Computed values

We ran PET-MAD-S 1.6 (machine-learned potential) on antiperovskite Lu₃AlC and found that its cell volume per atom is 20.7 Å³/atom.